r2SCAN+U+rVV10 run on MnTiF6·6H2O in R-3 finished: magnetic Curie temperature = 0.41 K, mean-field critical temperature = 0.57 K, TCW = 0.57 K, total magnon bandwidth W_mag = 0.12 meV, spin wave stiffness D = 0.40 meV Å², A_exch = 0.00 pJ/m
DFT (r2SCAN) run on Pb4Cu(SO4)2(OH)6 in P-1 finished: single-crystal elastic constant C24 = 0.6 GPa, single-crystal elastic constant C25 = 3.1 GPa, single-crystal elastic constant C26 = -7.2 GPa, single-crystal elastic constant C34 = 0.5 GPa, single-crystal elastic constant C35 = -0.5 GPa, single-crystal elastic constant C36 = -1.9 GPa
DFT (r2SCAN) run on HfCo4Pd in F-43m finished: calculated density = 11.1 g/cc
r2SCAN+rVV10 run on C6H15N3O9 in P21 finished: me* at 2° from a = 9.1 mₑ